DFT-PBEsol run on CuGa₂InO₄ (P6̄m2), point defect Cd(Ga), substitution level 1/8 (remark: doubtful) finished: M_tot per cell = 0.249 Bohr magnetons, largest on-site spin moment = 0.073 Bohr magnetons
PBE0 run on ordered Hf₀.₂₅Zr₀.₂₅Ti₀.₅O₂ (P2) (remark: doubtful: it includes the strain energy of another functional's geometry) finished: mixing energy relative to HfTiO₄ and ZrTiO₄ in the P2/c structure = 0.184 meV atom⁻¹